crystal, case, functional, remark, result
"aqueous oxidation of the Si-H bond of Si(OH)-H on an edge of a ten-atom cage cut from silicon and capped with H, as on a (100) face (a cluster model of silicon) by H2O2 with F⁻", "3 further explicit waters, etchant at 1 mol/L, its parts already together, multistep oxidation", ωB97M-V/C-PCM//B3LYP-D4, this method missed its lab check; the change with temperature is unreliable, log10 of the reaction rate per bond in 1/s from the Eyring equation at 80 °C with the preassociated etchant complex at 1 M -1.5
H2SO4-assisted hydrolysis of the Si-O bond of Si(OH)3-OH in aqueous solution, "3 further explicit waters, etchant at 1 mol/L, its parts already together, associative path", PBE0-D3(BJ)/SMD//B3LYP-D4, this method missed its lab check; the change with temperature is unreliable, log10 of the reaction rate per bond in 1/s from the Eyring equation at 80 °C with the preassociated etchant complex at 1 M 1.6; log10 of the reaction rate per bond in 1/s from the Eyring equation at 160 °C with the preassociated etchant complex at 1 M 1.9